Simulation summary

compound & space group & functional & result \\
\hline
O$_8$PbSi$_3$ & #10 & r2SCAN & average distance from the Pb site to its 6 nearest neighbors 2.116 Å \\
Mo$_4$NbSi & #38 & RPA@r²SCAN & formation energy referenced to the Cmmm phases of Nb$_5$Si and Mo$_5$Si -23.44 meV atom⁻¹ \\